First-principles data

Rh in place of one Co atom 3.0 Å below the Co/Si-terminated CoSi(100) surface / rev-vdW-DF2 (remark: this method missed its lab check on pure metals) / segregation energy (from the like site 4.3 Å deep, negative if this site is favored) -0.07 eV
Re (#194), Ir on Re's site at the I2 stacking fault on (0001) / PBEsol on r²SCAN geometries (remark: not checked against measurements) / segregation energy (on the site nearest the fault plane, negative if bound) 0.278 eV / segregation energy (on the lowest site near the fault, negative if bound) 0.001 eV
substitutional H at a top-layer Al site of the Al-terminated NiAl(100) surface, including vacancy formation, with H sitting at the side of the vacancy / RPBE on rescaled rev-vdW-DF2 geometries (remark: the same calculation in rev-vdW-DF2 missed its lab check on pure metals; metastable, as the impurity lies lower away from the site) / segregation energy (from the like site 5.7 Å deep, negative if this site is favored) -1.79 eV
CdSe (#186), Se vacancy at the I2 stacking fault on (0001), q = 0 / HSE06 on r²SCAN geometries (VASP) (remark: not checked against measurements) / segregation energy (on the site nearest the fault plane, negative if bound) 0.028 eV / segregation energy (on the lowest site near the fault, negative if bound) -0.001 eV
Ag (#225), Be on Ag's site at the coherent twin boundary on (111) / PBEsol on rescaled r²SCAN geometries (VASP) (remark: not checked against measurements) / segregation energy (on the site nearest the fault plane, negative if bound) -0.018 eV
single Si-for-N substitution in the top atomic plane of a TiN(100) slab, Si shifts off the site during geometry optimization / r²SCAN+rVV10 on rescaled rev-vdW-DF2 geometries (remark: the same calculation in rev-vdW-DF2 missed its lab check on pure metals; reference state: run without spin, though it may be magnetic) / segregation energy (from the like site 4.3 Å deep, negative if this site is favored) -4.55 eV
IrAl (Pm-3m), Ni on Ir's site at the antiphase boundary on (110), with a shift of 1/2[1-11], after sliding sideways from the ideal structure / r2SCAN (remark: not checked against measurements; the reference site may not be converged) / segregation energy (on the site nearest the fault plane, negative if bound) -0.303 eV
Pd in place of one Si atom 0.6 Å below the Ni-terminated δ-Ni2Si(100) surface, axes b < a < c / r²SCAN+rVV10 on rescaled rev-vdW-DF2 geometries (remark: the same calculation in rev-vdW-DF2 missed its lab check on pure metals) / segregation energy (from the like site 3.5 Å deep, negative if this site is favored) 0.00 eV
SiC (P63mc), interstitial He at the stacking fault (4,1) on (0001), 4H polytype, Zhdanov numbers counted towards the Si face, charge 0 / HSE06 on r²SCAN geometries (VASP) (remark: not checked against measurements) / segregation energy (on the lowest site near the fault's middle, negative if bound) -0.009 eV
ZnS (#216), Br on S's site at the intrinsic stacking fault on (111), q = +1 / HSE06 on r²SCAN geometries (remark: not checked against measurements) / segregation energy (on the site nearest the fault plane, negative if bound, from the side of the polar fault on which the guest's energy is lower) 0.007 eV / segregation energy (on the lowest site near the fault, negative if bound, from the side of the polar fault on which the guest's energy is lower) -0.010 eV
InP (#216), Fe on In's site at the coherent twin boundary on (111), rotation-type twin, total supercell charge 0 / r²SCAN (VASP) (remark: not checked against measurements) / segregation energy (on the site nearest the fault plane, negative if bound) -0.004 eV
GaP (#216), C on Ga's site at the coherent twin boundary on (111), rotation-type twin, total supercell charge +1 / HSE06 on r²SCAN geometries (VASP) (remark: not checked against measurements; uncertain by about 0.005 eV from the potential step across the fault) / segregation energy (on the site nearest the fault plane, negative if bound, from the side of the polar fault on which the guest's energy is lower) 0.045 eV / segregation energy (on the lowest site near the fault, negative if bound, from the side of the polar fault on which the guest's energy is lower) -0.033 eV
GaAs (#216), Fe on Ga's site at the antiphase boundary on (110), laterally displaced from the ideal structure, net charge 0 e (e > 0) / r2SCAN (remark: not checked against measurements; an electronic state is unsure; the guest's magnetic state differs between sites) / segregation energy (on the site nearest the fault plane, negative if bound) 0.121 eV
C (Fd-3m), interstitial Cu at the intrinsic stacking fault on (111), charge +1 / r²SCAN (VASP) (remark: not checked against measurements) / segregation energy (on the lowest site in the fault, negative if bound) -1.180 eV
HfN (#225), Pt on Hf's site at the coherent twin boundary through the cations on (111) / RPBE on r²SCAN geometries (remark: not checked against measurements; the reference site may not be converged; a lower structure may be missing) / segregation energy (on the site nearest the fault plane, negative if bound) 0.198 eV / segregation energy (on the site near the fault that is lowest in r2SCAN, but not in this method, negative if bound) 0.216 eV
Ti (#194), La on Ti's site at the I2 stacking fault on (0001) / PBEsol on r²SCAN geometries (remark: not checked against measurements) / segregation energy (on the site nearest the fault plane, negative if bound) -0.567 eV
Ta (#229), interstitial O at the coherent twin boundary on (112), after a lateral shift from the ideal structure / r2SCAN (remark: not checked against measurements; may be too low, as whole planes slid; may not be converged with the cell's size) / segregation energy (on the lowest site in the fault, negative if bound) -0.450 eV
H in place of one Si atom 2.7 Å below the Si-terminated IrSi(011) surface, axes b < a < c / rev-vdW-DF2 (remark: this method missed its lab check on pure metals; reference state: a whole plane shifted sideways, so it may depend on the slab's size) / segregation energy (from the like site 4.5 Å deep, negative if this site is favored) 0.01 eV
Ru (#225), S on Ru's site at the intrinsic stacking fault on (111) / PBEsol on rescaled r²SCAN geometries (VASP) (remark: not checked against measurements; the reference site may not be converged; a lower structure may be missing) / segregation energy (on the site nearest the fault plane, negative if bound) 0.445 eV / segregation energy (on the lowest site near the fault, negative if bound) -0.025 eV
Ru substituting for one Si atom at a depth of 0.4 Å in Sc-terminated ScSi(010), cell axes ordered c < a < b / RPBE on rescaled rev-vdW-DF2 geometries (remark: the same calculation in rev-vdW-DF2 missed its lab check on pure metals; reference state: run without spin, though it may be magnetic) / segregation energy (from the like site 5.4 Å deep, negative if this site is favored) -0.19 eV